First-principles data

We ran DFT (PBEsol) on tetragonal AgCuSn [I4mm, No. 107] and found that its density of states within about 0.2 eV of the Fermi level is 0.281 states/eV per atom and its mean Fermi velocity is 10.51 10⁵ m/s. When elpasolite Cs2LiLaCl6 [Fm-3m, No. 225] ([001], [110] shear strain component = +1.5%) is calculated with vdW-DF-cx (remark: doubtful), the hole mass (harmonic mean over directions) is 1.797 m_e. When a 2D form of MoSe2 is calculated with DFT (PBEsol), the mean in-plane Young's modulus of the sheet is 113.8 N/m. When germanane (GeH) [P-3m1, No. 164] (lattice parameters set to SiH values) is calculated with rev-vdW-DF2, the elastic constant C44 is 9.50 GPa. We ran DFT (LDA) on LaYSc2O6 [I-42m] and found that its mean electronic relative permittivity is 5.134. When TaNb3C4 [C2/m] is calculated with DFT (PBEsol), the volume is 11.0 Å³/atom. We ran PBE0@PBE on orthorhombic MgCdHF3 [Cmcm, No. 63] (9 GPa) and found that its calculated band gap is 7.12 eV. When hexagonal Be2Hf2AlSb [P-6m2, No. 187] (ε_biax = +1.6% in the (0001) plane) is calculated with DFT (PBE), the density of states within about 0.2 eV of the Fermi level is 0.207 states/eV per atom. We ran DFT (PBEsol) on orthorhombic GeScBiTe4 [Cmme, No. 67] and found that its shear modulus (Hill average) is 25.23 GPa, its Young's modulus (Hill average) is 64.23 GPa, its highest zone-centre vibration of the computed cell is 222.8 cm⁻¹, its energy relative to the I-4m2 order is -6.989 meV/atom, its Poisson's ratio (Hill average) is 0.273 and its longitudinal speed of sound in a polycrystal is 3.526 km/s. We ran DFT (PBEsol) on tetragonal SrAl2SnO6 [P4/mmm, No. 123] and found that its density is 5.753 g/cm³, its mean distance to the nearest neighbour is 1.995 Å, its lattice constant a is 3.741 Å, its lattice constant c is 7.350 Å and its mean distance from the Sn site to its 12 nearest neighbours is 2.548 Å. When monoclinic CdZnNb2O7 [C2, No. 5] is calculated with MACE-MPA-0+D3(BJ) (machine-learned potential) (remark: without LO-TO splitting), the highest zone-center phonon is 782 cm-1. When Y2CuS4 [I4/mmm] (on the lattice of Ce2CuS4) is calculated with DFT (PBEsol), the mean distance to the nearest neighbour is 2.466 Å and the mean distance from the Y site to its 9 nearest neighbours is 3.018 Å.